First-principles data

La2Si2O7 in non-crystalline form, reaction Si-O + CH3OH → Si-OCH3 + H-O of one molecule with one Si-O bond, at the saddle point for breaking a typical 1.66 Å bond between the Si under attack (4 O neighbors) and the leaving O (2 Si neighbors, bond angle 118°) | r2SCAN+rVV10 (remark: a learned potential made the glass; other bonds change too) | Bader charge of the attacked Si: 3.21 e | Bader charge of the leaving O: -1.56 e | Bader charge of the molecule's O: -1.28 e | Bader charge of the transferred H: 0.65 e